First-principles data

weberite Na₂NiFeF₇, In_Ni, sublattice concentration 1/4 by GAM (remark: not the ground state) → net spin moment of the cell 25 μB, largest spin moment on one atom 4.101 μB
lanthanum palladium antimonide (LaPdSb₂), slab cut parallel to the (100) plane, around 9 angstroms thick, outermost antimony swapped out for arsenic by r²SCAN → density of states within about 0.2 eV of the Fermi level 0.509 states/eV per atom
paramontroseite vanadium dioxide, Ru_V, 12.5% Ru doping by PBEsol → density of states within about 0.4 eV of the Fermi level 0.503 states/eV per atom, spin polarisation near the Fermi level 57.22 %, net spin moment of the cell 5 μB, largest spin moment on one atom 0.841 μB
BaHBrCl (Pm) by optPBE-vdW → shear modulus (Hill average) 9.50 GPa, Young's modulus (Hill average) 25.62 GPa, Poisson's ratio (Hill average) 0.348, longitudinal speed of sound in a polycrystal 3.264 km/s, transverse speed of sound in a polycrystal 1.577 km/s, elastic Debye temperature 174.7 K